Computed values

- BaPt2Zn2 in I4/mmm, #139: r2SCAN volume per atom 20.9 Å3/atom
- Li2CdLa3Pd3 in Amm2, #38: PET-OMAD-S (machine-learned potential) volume per atom 22.0 Å3/atom